Calculated properties

With r2SCAN+rVV10, we obtain for trigonal Ca2Y3Te4F2 (#164) a formation enthalpy of -2.29 eV atom⁻¹.
With r²SCAN, we obtain for orthorhombic HfZr2O (#52) a formation enthalpy of -1.49 eV atom⁻¹.
Calculations on cubic Cu3AuH (#221) with r²SCAN yield a formation enthalpy of 0.05 eV atom⁻¹.
With r2SCAN+rVV10, we obtain for monoclinic KTiO(NO3)3 (#4) a formation enthalpy of -1.15 eV atom⁻¹.
Calculations on Rb21Ge5O4 (I-4) with PBEsol yield a formation enthalpy of -0.49 eV atom⁻¹.
With r²SCAN, we obtain for tetragonal ScPt3B (#99) a formation enthalpy of -0.90 eV atom⁻¹.
Calculations on orthorhombic ZnBe2S3 (#43) with r2SCAN+rVV10 yield a formation enthalpy of -1.14 eV atom⁻¹.
Calculations on monoclinic Gd5Sc3O12 (#14) with r²SCAN yield a formation enthalpy of -3.73 eV atom⁻¹.
Calculations on monoclinic Fe4Te5 (#13) with r²SCAN yield a formation enthalpy of -0.13 eV atom⁻¹.
With r2SCAN+U, we obtain for tetragonal MgVO2 (#99) a formation enthalpy of -2.58 eV atom⁻¹.
Calculations on rhombohedral Cu3Au3Ta2Te8 (#160) with r2SCAN+rVV10 yield a formation enthalpy of -0.24 eV atom⁻¹.
With optB86b-vdW, we obtain for TiIn2 (P6/mmm) a formation enthalpy of 0.07 eV atom⁻¹.